First-principles data

According to HSE06 on r²SCAN geometries, slip by 1/6[11-2] on (111) in C (Fd-3m) (in the glide set, with 10×10²⁰ free holes per cm³) (remark: not checked against measurements) has an unstable stacking fault energy γ_usf with relaxation only normal to the slip plane of 5579 mJ/m² and a generalized stacking fault energy (GSFE) at the end of the slip path, relaxed only normal to the fault plane of 305 mJ/m².
At the PBE0-D3(BJ)//ωB97X-D3(BJ) level, the gas-phase dissociation Ta(NtBu)H → Ta(NtBu) + H (remark: not checked against measurements; a ground state's spin is unsure; lacks the spin-orbit correction) shows a bond dissociation energy at 0 K of 2.74 eV.
According to scalar-relativistic LDA, a pair of neutral Al and Pd atoms in vacuum (lowest electronic state found, relative to the separate atoms) (remark: not checked against measurements) has an interaction potential at an internuclear distance of 1.1 Å of 57.16 eV, an interaction potential at an internuclear distance of 1.2 Å of 34.12 eV, an interaction potential at an internuclear distance of 1.3 Å of 19.85 eV, an interaction potential at an internuclear distance of 1.4 Å of 10.90 eV, an interaction potential at an internuclear distance of 1.5 Å of 5.216 eV and an interaction potential at an internuclear distance of 1.6 Å of 1.572 eV.
At the DFT (r2SCAN) level, an O atom (bonded to 4 In; 3.22 Å from the defect) at interstitial H (charge -1; as H on metal; nearest metals Zn at 1.7 Å, Zn at 1.7 Å, Zn at 1.8 Å, In at 2.9 Å and Zn at 3.3 Å) in a-In–Ga–Zn–O with cation ratio In:Ga:Zn = 5:1:6 (remark: not checked against measurements; a learned potential made the glass; usually not the lowest form at this charge; includes a lasting rearrangement of the glass; without the cell's charged background, about 0.2 eV higher per unit of positive charge; with the core hole its sign may differ) shows an initial-state contribution to the O 1s binding energy shift from the average over O atoms in the defect-free film of -0.05 eV and an initial-state ΔBE(O 1s) vs. the same atom without the defect of -0.04 eV.
According to LAK on r²SCAN geometries, an O atom (bonded to 1 In, 1 Ga and 2 Zn; to 1 Ga and 2 Zn without the defect; 2.56 Å from the defect) at an O vacancy (charge +2; the missing O was bonded to 1 In, 1 Ga and 1 Zn; nearest metals Ga at 1.9 Å, In at 2.1 Å, Zn at 2.3 Å, Zn at 3.2 Å and Zn at 3.3 Å) in a-In–Ga–Zn–O with cation ratio In:Ga:Zn = 1:1:4 (remark: such values missed their lab check; a learned potential made the glass; includes a lasting rearrangement of the glass) has a ¹⁷O quadrupole coupling constant (C_Q) of 3.56 MHz.
At the DFT (r2SCAN) level, oxygen vacancy with 2 incorporated fluorine atoms near the interface of amorphous Al2O3 on amorphous InGaZnO4 (0.7 Å into the amorphous InGaZnO4 from interface 2) (remark: one site in one model; a lower structure may be missing; not checked against measurements) shows a reaction energy of passivation with F2 as the atomic reservoir, EF at midgap of amorphous InGaZnO4 (negative if exothermic) of -6.73 eV and an energy change on passivating with 2 HF and liberating H2 (negative if exothermic), EF at mid-gap of amorphous InGaZnO4 of -1.10 eV.
At the a collision-limit estimate on ωB97M-V//PBE0-D3(BJ) level, the gas-phase reaction SiF4(NH3) → SiF4 + NH3 (remark: not checked against measurements; at the collision or kT/h limit) shows a log10 of an upper bound on the high-pressure rate constant in s⁻¹ at 200 °C of 13.0.
According to RPBE//r²SCAN+rVV10, the reaction O(surface) + F2(g) → 2 F(surface) + 1/2 O2(g) on reconstructed fluorinated wurtzite ZnO(10-10) surface bearing F, after replacement of 4.5 O atoms per nm² with 2 F each (1.34 nm² cell) (remark: not checked against measurements; a rebuilt layer, which a real surface needn't reach) has a mean ΔE_rxn from zero up to this coverage of -3.65 eV.
At the ωB97M(2)//PBE0-D3(BJ) level, the gas-phase reaction MoCl5(py) → MoCl5 + pyridine (py: pyridine) (remark: this method missed its lab check) shows a bond-breaking enthalpy at 298 K of 115.7 kJ/mol.
According to r²SCAN+rVV10 on r²SCAN geometries, an interstitial Ni atom in amorphous hydrogenated silicon nitride, a-SiN:H, containing 20 at.% H (charge 0, mean over cells' lowest sites) (remark: not checked against measurements; the glass is a bond-switching model; the glass settled further in some cells) has an insertion energy relative to bulk Ni of 1.19 eV and an E_sol (ref. free Ni atom) of -3.65 eV.
At the transition-state theory with Eckart tunneling on r²SCAN-D4//ωB97X-D3(BJ) level, the gas-phase oxidative addition Rh(acac)(cod) + H2 → RhH2(acac)(cod) (acac: acetylacetonate, cod: 1,5-cyclooctadiene) (remark: the same calculation in ωB97M-V missed its lab check on rates; may be far slower at low pressure) shows a log10 k_HPL at 100 °C (k in cm³/molecule/s) of -21.8, a log10 k_HPL at 200 °C (k in cm³/molecule/s) of -19.7, a log10 k_HPL at 300 °C (k in cm³/molecule/s) of -18.3 and a log10 k_HPL at 400 °C (k in cm³/molecule/s) of -17.4.
According to RPBE//rev-vdW-DF2, the reaction H2* → 2 H* on Mo(110) precovered with 7.1 CO per nm² (1.12 nm² cell) (remark: not checked against measurements) has a ΔrE for separately adsorbed species of -0.78 eV.
According to CCSD(T)//ωB97X-D3(BJ), the Sc(OH) + O channel of gas-phase ScO(OH) dissociation (remark: not checked against measurements) has a bond dissociation energy at 0 K of 6.55 eV.
At the ωB97M-V//PBE0-D3(BJ) level, the gas-phase reaction GeMe3(SiH3) → GeMe3 + SiH3 shows a bond-breaking enthalpy at 298 K of 307.1 kJ/mol, a reaction Gibbs energy, ΔrG, at T = 298 K and p = 1 bar of 258 kJ/mol, a reaction Gibbs energy, ΔrG, at T = 500 K and p = 1 bar of 225 kJ/mol and a reaction Gibbs energy, ΔrG, at T = 700 K and p = 1 bar of 192 kJ/mol.
According to PBEsol ΔSCF on r²SCAN+rVV10 geometries, a C atom (bonded to 3 H and Ga; one of 2 alike) of intact adsorbed GaMe3 on bare TiN(100) (coverage 0.86 per nm²) (remark: not checked against measurements; the hole is probably overscreened in this small cell) has a chemical shift ΔEb of the C 1s core level, vacuum-referenced by adding the adsorbate-free surface's work function, relative to C bound to 3 H and Ga in an isolated Ga(CH3)3 molecule of -2.20 eV.
At the DFT (r2SCAN) level, an O atom (bonded to 4 Zn; 2.74 Å from the defect) at an O vacancy (charge 0; the missing O was bonded to 1 In and 4 Zn; nearest metals Zn at 1.7 Å, Zn at 1.7 Å, In at 2.3 Å, Zn at 2.3 Å and Zn at 2.4 Å) in amorphous In-Zn-O with In:Zn = 1:5 (remark: such values missed their lab check; a learned potential made the glass; it may ionize in a larger cell) shows a ¹⁷O quadrupole coupling constant (C_Q) of 1.87 MHz and an EFG asymmetry parameter η of 0.87.